First-principles data

compound; space group; theory; remark; calculated electronic band gap [eV]; expt.
Au1 Ge4 Ir3 Y2; P-4m2; HSE06; -; 0.00; -
Cl2 Hg1 Mg1; R-3m; HSE06; -; 2.00; -
Cs2 Ge1 S4; C2/m; HSE06; -; 3.42; -
dysprosium oxide; P-3m1; GW (G0W0 from r2SCAN); 4f levels left out; 6.38; Dy2O3 (Ia-3): band gap 5.0 eV
As1 K2 Rb4 Sb1; P-6m2; HSE06; -; 0.65; -
La1 N1 O5 Ta2; P21; r2SCAN; -; 2.85; -
Ca3 Mn1 Ni1 O6; R-3c; HSE06; -; 4.08; -
Cu2 Dy1 In1 O4; P-3m1; HSE06; 4f levels left out; 1.90; -
CaRe3(OH)3S4·3H2O; P-3; r2SCAN+rVV10; -; 2.86; -
Ag1 Bi2 In1 Se5; Cmc21; r2SCAN+rVV10; -; 0.93; -
Mg1 O6 Sn1 Tl2; R3; HSE06; -; 1.89; -
Ag2 Al1 F6; P21/c; HSE06; -; 0.00; -
La3 P1 S2; Immm; HSE06; -; 0.00; -
lithium ammonium sulfate; Pna21; HSE06; -; 7.17; -
Mg1 O12 Pu3 Rb4; Im-3m; HSE06; -; 2.03; -
La1 Na3 Pu2 Te6; C2/m; r2SCAN+rVV10; -; 0.39; -
CmSbSe; P4/nmm; HSE06; -; 0.00; -
F5 H2 N1 Te1; P21; HSE06; -; 4.63; -
C12H14CoLiN10O2; C2/c; r2SCAN+rVV10; -; 4.70; -
K2 Li2 Pa1 S4; C2/m; HSE06; -; 2.21; -
zinc blende boron arsenide; -; GW (G0W0 from r2SCAN); -; 2.07; band gap 1.82 eV (zincblende)
Sb2 Se1; C2/m; r2SCAN+rVV10; -; 0.00; -
Br8 Ca1 Pb3; R-3m; HSE06; -; 3.72; -
Co3 Ir3 Ta2; Pmmm; r2SCAN; -; 0.00; -